compound & symmetry & theory & result \\
\hline
Ta$_2$MnPd$_9$ & No. 123 & r²SCAN & Ta 5d electron count per atom (filled states) 3.7; E$_F$-referenced center of mass of the occupied Ta 5d partial DOS -4.06 eV; Mn 3d electron count per atom (filled states) 5.4; E$_F$-referenced center of mass of the occupied Mn 3d partial DOS -3.52 eV; Pd 4d electron count per atom (filled states) 9.3; E$_F$-referenced center of mass of the occupied Pd 4d partial DOS -3.91 eV \\
C$_{24}$H$_{40}$N$_2$Si$_2$ & No. 2 & r²SCAN+rVV10 & N 2p electron count per atom (filled states) 3.6; barycentre of the filled part of the N 2p band referenced to the valence band edge E$_v$ -2.88 eV; H 1s electron count per atom (filled states) 0.7; barycentre of the filled part of the H 1s band referenced to the valence band edge E$_v$ -4.94 eV; Si 3p electron count per atom (filled states) 1.7; barycentre of the filled part of the Si 3p band referenced to the valence band edge E$_v$ -2.74 eV \\